Calculated properties

The (110) surface of AlFe2Si in Fm-3m (5.9 Å film) was studied in DFT-LDA (remark: doubtful), where its E$_{vac}$ − E$_{F}$ equals 5.0 eV.
a (100)-oriented orthorhombic AsPTa$_{2}$ surface in Imm2, no. 44 (8.4 Å slab) was studied in DFT (PBE), where its E$_{vac}$ − E$_{F}$ equals 4.7 eV.
The (110) surface of TiCoCuAl in P4mm (9.9 Å film) was studied in r2SCAN+rVV10, where its E$_{vac}$ − E$_{F}$ equals 4.4 eV.
a (100)-oriented monoclinic CdMgO$_{3}$Zn surface in P2$_{1}$/m, no. 11 (11.0 Å slab) was studied in BLYP, where its E$_{vac}$ − E$_{F}$ equals 4.6 eV.